Compound; Symmetry; Functional; Result
Bi1 F5 Sr1; P6_3/mmc, hexagonal; PBE; "density 6.24 g/cm³; energy above competing phases 78 meV/atom; cohesive energy 4.41 eV/atom"
La1 O6 Sr1 Ti2; I-42m, tetragonal; r²SCAN; "density 5.77 g/cm³; energy above competing phases 0 meV/atom; cohesive energy 6.73 eV/atom; states at Fermi level 0.29 per eV per atom"
Hg3 La6 Sb8; C2, monoclinic; r2SCAN+rVV10; "density 7.85 g/cm³; energy above competing phases 57 meV/atom; cohesive energy 3.97 eV/atom; states at Fermi level 0.04 per eV per atom"
Al1 K1 P2 S6; P312, trigonal; r²SCAN; "density 2.14 g/cm³; energy above competing phases -10 meV/atom; cohesive energy 3.69 eV/atom"